Calculated properties

Within r2SCAN, wurtzite GaN in P63mc is found to have a D_calc of 6.11 g/cm3, a ΔE vs. competing phases of -646 meV/atom and a cohesive energy per atom of 4.47 eV/atom. When it is measured, the density is 6.1 g/cm³ (hexagonal, 293 K) and the cohesive energy is 4.48 eV per atom (printed per chemical bond, four bonds per atom pair).

Ra3SiO in Pnma was studied in HSE06, where its calculated minimum direct band gap equals 0.79 eV, its D_calc equals 7.07 g/cm3 and its ΔE vs. competing phases equals 76 meV/atom.

A neutral Pt vacancy in TbPt2Al in P63/mmc was studied in r2SCAN (remark: 4f moments left out), where its vacancy-induced change in total magnetic moment equals 0.00 Bohr magnetons.

Interstitial P in Nb2O3 in C2/c was studied in r2SCAN, where its volume change on inserting one P atom equals 16.6 Å³ and its Δμ_tot of the cell upon incorporation of a single P atom equals 0.00 Bohr magnetons.

Within r2SCAN, a F_i center in Ta6S in P-1 is found to have an E_b of one added F atom of 2.38 eV, a volume change on inserting one F atom of 6.4 Å³ and a Δμ_tot of the cell upon incorporation of a single F atom of 0.00 Bohr magnetons.

Within r2SCAN, Ga8Ta7MoF48 in P1 is found to have a volume per atom of 15.9 Å^3/atom.

Within r2SCAN, PbZrO3 (lead zirconate) in Amm2 is found to have a D_calc of 7.84 g/cm3, a ΔE vs. competing phases of 38 meV/atom and a cohesive energy per atom of 6.09 eV/atom. Experiment gives PbZrO3 (Pbam) a density of 8.3 g/cm³.

Within RPBE, the (11-21) face of Y3Pd2Au3 in P-62m is found to have a RPBE adsorption energy of CO of -0.71 eV.

Ba3Cu4Sb4 in C2/m was studied in r2SCAN, where its magnetic moment equals 0.00 μB per atom.

ordered Sr0.5Ca0.5AlSiN3 in P1 was studied in the study of doping limits (r²SCAN, against HSE06's band edges), where its CBM energy minus n-type Fermi-level pinning energy equals 1.50 eV, its p-type doping limit above the VBM equals 1.22 eV and its larger of the doping-limit offsets E_C − E_lim(n) and E_lim(p) − E_V equals 1.50 eV.

Within the study of doping limits (r²SCAN+rVV10, against HSE06's band edges), Cu2CdGeTe3Se in Cm is found to have a CBM energy minus n-type Fermi-level pinning energy of 0.20 eV and a p-type doping limit above the VBM of -0.17 eV.

Within r²SCAN+rVV10, Li4TiS4 in I-42m is found to have a D_calc of 1.87 g/cm3, a ΔE vs. competing phases of 58 meV/atom and a cohesive energy per atom of 4.12 eV/atom.

Within r²SCAN+U+rVV10, the (021) face of orthorhombic perovskite CaVO3 is found to have a surface energy of 1.33 J/m2.

ErNiAl4 in Cmcm was studied in r2SCAN, where its spin polarization of the current (negative for minority spin) equals 0.00 %, its smallest principal plasma frequency equals 2.85 eV, its intraband plasma frequency maximised over crystal directions equals 5.28 eV, its product of bulk resistivity and electron mean free path equals 16.5 10⁻¹⁶ Ω m², its (ρλ)_min (best transport axis) equals 12.1 10⁻¹⁶ Ω m² and its ρλ along the worst axis equals 34.7 10⁻¹⁶ Ω m².

Within PBEsol, the (102) surface of Zr3AsTe3 in P21/m is found to have a surface energy of 0.50 J/m2.

An Ag_Cd center in ordered Cd0.5Zn0.5SiAs2 in I-4 was studied in r²SCAN, against HSE06's band edges, where its acceptor ionization energy equals 0.37 eV and its min(E_T − E_V, E_C − E_T) for the deepest defect level equals 0.37 eV.

Sr3Cu2Sc2O5S2 in I4/mmm was studied in derived from a search for surface states (r²SCAN), where its fraction of the bulk semilocal band gap retained at the surface equals 100 %.

wurtz-stannite Li2CdSiS4 was studied in r2SCAN, where its volume per atom equals 20.7 Å^3/atom.

Within HSEsol, RuZn8Si7Sb16 in I-4 is found to have a volume per atom of 26.7 Å^3/atom.

CrB-type niobium monoboride was studied in r2SCAN, where its formation energy from the elements equals -0.86 eV/atom.

Within r2SCAN, the (101) face of SrSe2O5 (strontium diselenite) in P-1 is found to have a surface energy of 0.35 J/m2.

The (10-12) face of Sc2HfN3 in P-3m1 was studied in the study of adsorption in HSE06+D4 (starting from r²SCAN's structures), where its H adsorption energy (HSE06+D4) equals -0.36 eV, its S adsorption energy (HSE06+D4) equals -1.43 eV and its ΔE_H* − ΔE_S* at the HSE06-D4 level equals 1.07 eV.

Within r2SCAN, LiRh2Bi in Fm-3m is found to have a volume per atom of 15.6 Å^3/atom.

BaMg4Ge3 in P4/mmm was studied in r²SCAN+rVV10, where its volume per atom equals 23.2 Å^3/atom.

Within r²SCAN+rVV10, zinc-blende ZnS in F-43m is found to have a D_calc of 4.18 g/cm3 and a cohesive energy per atom of 3.35 eV/atom. Measurements on it find a density of 4.09 g/cm³ (sphalerite) and a cohesive energy of 609 kJ/mol (zinc blende).

The (111) face of A15 Ti3Ir was studied in r2SCAN, where its surface energy equals 2.12 J/m2.

Within HSE06, Li3LuO3 in R-3 is found to have a volume per atom of 10.5 Å^3/atom.

Within r2SCAN, Pd13Te2 in P-1 is found to have a volume per atom of 15.9 Å^3/atom.

Within r2SCAN, Ca3Ga2O6 in Pmc21 is found to have a volume per atom of 11.8 Å^3/atom.

Within r2SCAN, the (10-1) face of ordered Ba0.25Sr0.75Ag in Pm is found to have a surface energy of 0.53 J/m2.

Within r2SCAN, the (321) face of Ta2Cu in I4/mcm is found to have a work function φ of 4.20 eV.

Within r2SCAN, Ba3Te2O9 in P63/mmc is found to have an optical dielectric constant calculated with r2SCAN of 3.57.